Crystal; Symmetry; System; Method; Remark; Enthalpy of formation [eV/atom]; lab value
LiBiCrO4; P4_322, No. 95; -; PBE+U; -; -1.85; -
NbAlN; P4/nmm, No. 129; -; optB86b-vdW; doubtful: it includes the strain energy of another functional's geometry; -0.71; -
wurtzite carborundum; -; started as wurtzite; DFT-PBE; doubtful: it includes the strain energy of another functional's geometry; -0.24; SiC (phase not stated): formation enthalpy = -65.3 kJ/mol (298 K)
La3CoBr3; Pm-3m, No. 221; -; DFT-PBEsol; doubtful: it includes the strain energy of another functional's geometry; -1.18; -
Sn2SiGeO8; Immm, No. 71; -; DFT-PBEsol; doubtful: it includes the strain energy of another functional's geometry; -1.83; -
indium(II) sulfide; C2/m, No. 12; -; PET-OMat-S (machine-learned potential); doubtful: it includes the strain energy of another functional's geometry; -0.49; InS (Pnnm): formation enthalpy = -140.6 kJ/mol (298 K)
Pb3HfSn2O9; Cmmm; -; SCAN; doubtful: it includes the strain energy of another functional's geometry; -2.01; -
GeZrO4; P4/nbm; -; DFT-PBE; -; -2.51; -
Cu2Co3Ni3; R-3m, No. 166; -; PET-OMat-S (machine-learned potential); -; 0.15; -
Cd4CuGaO6; P2/m, No. 10; -; DFT-PBEsol; -; -1.06; -
ZnSn3O4; P4/mmm, No. 123; -; DFT-PBEsol; doubtful: it includes the strain energy of another functional's geometry; -1.08; -
Sc2TaVO8; I-4, No. 82; -; r2SCAN+rVV10; -; -3.33; -
Mg5S3Se2; R3m, No. 160; -; DFT-PBE; -; -1.34; -
ScRuB; P-62m, No. 189; -; DFT-r2SCAN; doubtful: it includes the strain energy of another functional's geometry; -0.57; -
LiPbTiH6; F-43m, No. 216; -; DFT (LDA); doubtful: it includes the strain energy of another functional's geometry; -0.03; -
hafnium pentatelluride; Cmcm, No. 63; -; optB88-vdW; doubtful: it includes the strain energy of another functional's geometry; -0.41; -
GeSn2N4; P2_1/m, No. 11; -; PET-OMat-S (machine-learned potential); -; 0.17; -
rutile WO2; P42/mnm; -; DFT-PBEsol; -; -2.04; WO2 (P21/c): formation enthalpy = -134 kcal/mol
NaKHgTe2; P-4m2, No. 115; -; DFT-PBEsol; -; -0.43; -
RbZn2BO3Br2; R32; -; AM05; -; -1.79; -
titanium orthosilicate; P6_3mc, No. 186; -; MACE-MPA-0 (machine-learned potential); -; -3.04; -
HfTaCN; P3m1, No. 156; -; DFT-PBE; -; -0.74; -
hafnium monosilicide; Cmmm, No. 65; -; DFT-PBE; -; -0.45; HfSi (Pnma): formation enthalpy = -34 kcal/mol (298 K, listed as formation energy)
Ag4In; P-6m2, No. 187; -; PBE+D4; doubtful: it includes the strain energy of another functional's geometry; 0.04; -